ScMg$_{2}$SbO$_{6}$ (R3)
functional: r²SCAN
formation energy per atom: -2.75 eV per atom

Y3Ir (Pnma)
functional: PBEsol, at 300 K with vibrations
PBEsol volume at 300 K including vibrational effects: 26.26 Å³ per atom